Computed values

At the PBE+D3(BJ) level, tetragonal ZnSnAs<sub>2</sub> (P-4m2) shows a calculated HOMO-LUMO gap of 0.000 eV.

At the HSE06@PBE level, an orthorhombic Al<sub>5</sub>PAs<sub>4</sub>(100) slab (Imm2) (6.0 Å thick layer) shows a calculated E<sub>g</sub>^dir of 1.163 eV.

At the GGA-PBEsol level, a D03 Mg<sub>3</sub>La(110) slab (7.9 Å thick layer) shows a work function φ of 3.61 eV.

According to optB88-vdW, the point defect P<sub>Se</sub> (next to 3 Cu and 1 Zn) in rhombohedral CuZnSe<sub>2</sub> (R3m) (doped with 25% phosphorus) has a density of states within about 0.4 eV of the Fermi energy of 0.571 states/eV per atom.